r²SCAN predicts that TaNb8O (Fmmm) has a ρ_calc of 9.26 g/cm^3, an atomisation energy per atom of 6.62 eV atom⁻¹ and an electronic density of states at the Fermi level N(EF) of 0.744 per eV per atom.
GGA-PBEsol predicts that Sc3ZrH4S2 (P3m1) has a ρ_calc of 4.03 g/cm^3 and an electronic density of states at the Fermi level N(EF) of 0.31 per eV per atom.
r²SCAN predicts that Y4Al2O9 (P21/c) has a ρ_calc of 4.51 g/cm^3, an energy above the convex hull of competing phases of 19 meV per atom and an atomisation energy per atom of 6.97 eV atom⁻¹. Experimentally, it has a density of 4.497 g/cm³ (ceramic, 99.5% dense, spark plasma sintered at 1800 C, Archimedes).
r2SCAN+rVV10 predicts that Ti3RuRh2SiP2 (Amm2, No. 38) has a ρ_calc of 7.23 g/cm^3, an energy above the convex hull of competing phases of 26 meV per atom, an atomisation energy per atom of 6.14 eV atom⁻¹ and an electronic density of states at the Fermi level N(EF) of 0.69 per eV per atom.
r2SCAN+U predicts that SrCu2O2 (I41/amd) has a ρ_calc of 5.64 g/cm^3 and an energy above the convex hull of competing phases of -11 meV per atom. When it is measured, the density is 5.54 g/cm³ (single crystal, X-ray density, X-ray diffraction).
r²SCAN gives Lu4CON2 (R-3m, No. 166) a ρ_calc of 11.41 g/cm^3, an energy above the convex hull of competing phases of 40 meV per atom, an atomisation energy per atom of 6.63 eV atom⁻¹ and an electronic density of states at the Fermi level N(EF) of 0.13 per eV per atom.
r²SCAN predicts that Gd2MgBe2Si2O10 (P2_1/c, No. 14) has a ρ_calc of 5.34 g/cm^3, an energy above the convex hull of competing phases of -23 meV per atom and an atomisation energy per atom of 6.56 eV atom⁻¹.
r²SCAN gives AlHfBO5 (C2/c, No. 15) a ρ_calc of 6.91 g/cm^3, an energy above the convex hull of competing phases of 95 meV per atom and an atomisation energy per atom of 6.97 eV atom⁻¹.
GGA-PBEsol gives Ru3OsSi4 (Im-3m, No. 229) a ρ_calc of 10.14 g/cm^3, an energy above the convex hull of competing phases of 3 meV per atom and an electronic density of states at the Fermi level N(EF) of 0.13 per eV per atom.
r²SCAN predicts that ZrRuOsSi (P4/nmm, No. 129) has a ρ_calc of 11.45 g/cm^3, an energy above the convex hull of competing phases of 121 meV per atom and an atomisation energy per atom of 6.82 eV atom⁻¹.
r²SCAN gives GdZn3P3 (P6_3/mmc, No. 194) a ρ_calc of 5.42 g/cm^3 and an energy above the convex hull of competing phases of -26 meV per atom.
r²SCAN gives ε-NbN a ρ_calc of 8.29 g/cm^3, an energy above the convex hull of competing phases of 181 meV per atom, an atomisation energy per atom of 6.75 eV atom⁻¹ and an electronic density of states at the Fermi level N(EF) of 0.44 per eV per atom. In the lab, NbN (hexagonal) shows a density of 8.43 g/cm³. In the lab, NbN (phase not stated) shows a cohesive energy of 7.51 eV per atom.